Calculated properties

We ran ωB97X-D3(BJ) on gaseous W(vinyl)Cl5 (name: pentachloro(vinyl)tungsten) and found that its maximum Cl-W-Cl angle is 176 °.
We ran ωB97X-D3(BJ) on gaseous W(CF3)Cl5 (name: pentachloro(trifluoromethyl)tungsten) and found that its maximum Cl-W-Cl angle is 172 °.